First-principles data

Compound; Case; Method; Remark; log10 of the forward rate constant in s⁻¹ at 200 °C; log10 of the forward rate constant in s⁻¹ at 300 °C; log10 of the forward rate constant in s⁻¹ at 400 °C; log10 k_b (s⁻¹ per site, unit coverages) at 300 °C
HCOOH(ads) → COOH(ads) + H(ads) on chd-precovered (1.2 nm⁻²) Ru(10-15); 1.69 nm² cell, chd: 1,3-cyclohexadiene; harmonic transition-state theory on RPBE//rev-vdW-DF2; the saddle is mainly another motion than the bond's breaking; 12.7; 12.8; 12.9; 5.2